formula, symmetry, system, theory, remark, result
monoclinic hafnium oxide, -, "(Ta_Hf + C_O) complex, charge +2, spin 1/2, on the O site with 3 Hf at a mean 2.08 Å, about C1 symmetry, nucleus: Hf with 7 O at 2.04 to 2.30 Å, 3.07 Å from the atom with the most spin", PBEsol on HSE06 geometries, hardly checked against measurements for such a metal; the isotropic part lacks core polarization, isotropic ¹⁷⁷Hf hyperfine coupling a 16.8 MHz; axial ¹⁷⁷Hf hyperfine coupling b (A∥ = a + 2b) 1.13 MHz
polar Pca2₁ phase of HfO2 with 3.12 cat.% Sr and 6.25 cat.% Ta, -, "stress-free, one quasi-random Hf29Ta2SrO64 cell", r2SCAN+rVV10, -, mean Born effective charge of Ta 6.19 e; mean Born effective charge of Hf 5.22 e; mean Born effective charge of Sr 2.64 e; mean Born effective charge of O -2.60 e
"clean Si(001)-2×1, with its top layer of As", -, "reaction In (adatom) + As (top layer) → In (top layer) + As (adatom) (an adatom's exchange into the top layer), 2.36 nm² cell", RPBE//r2SCAN+rVV10, not checked against measurements, reaction energy 0.76 eV
"octafluorocyclobutane adsorbed on Ge(100)-(2×1), with one OH and one H on each dimer, and every OH on the same side of the row", -, "coverage 0.78 per nm², intact", RPBE-D3//r2SCAN+rVV10, not checked against measurements, adsorption energy (negative if bound) -0.23 eV
a-InGaZnO (In:Ga:Zn = 5:1:3), -, "In atom (bonded to 4 O; to 5 O without the defect; 2.02 Å from the defect) at an O vacancy (charge 0; the missing O was bonded to 2 In and 2 Zn; nearest metals Zn at 1.6 Å, Zn at 1.7 Å, In at 2.0 Å, In at 2.3 Å and Ga at 3.3 Å)", HSE06 on r2SCAN geometries, "such values missed their lab check, which had only other elements; a learned potential made the glass; the structure isn't a minimum in HSE06", quadrupole coupling C_Q of ¹¹⁵In 209 MHz
hexagonal molybdenum monocarbide (MoC), "P-6m2, #187", "chromium diffusion by exchange with a vacancy, on Mo's site, paired with a vacancy of Mo", optB86b-vdW on r2SCAN geometries, the same calculation in r2SCAN missed its lab check, activation energy of diffusion at a fixed vacancy concentration 3.03 eV
fluorite calcium fluoride, -, "(H_i + H_i) complex, charge 0, D3d symmetry, local vibrational mode: the highest of 3, mainly a stretch of H-H", r2SCAN meta-GGA, -, isotope shift of the harmonic wavenumber (D in place of H at both of the defect's H) -1330.8 cm-1; harmonic H/D wavenumber ratio (D in place of H at both of the defect's H) 1.414
interstitial Ga near the interface of amorphous HfO2 on amorphous InGaZn4O7, -, "1.0 Å into the amorphous InGaZn4O7 from interface 2, bonded to 5 O at charge +3, Fermi level at the VBM of amorphous InGaZn4O7, against α-Ga", HISS, one site in one model; includes a wider rearrangement of the stack; the defect moves or rebonds away from this site; not converged with the cell's size; a hybrid's energy for a metal is a doubtful reference; not checked against measurements, formation energy (charge +3) -11.45 eV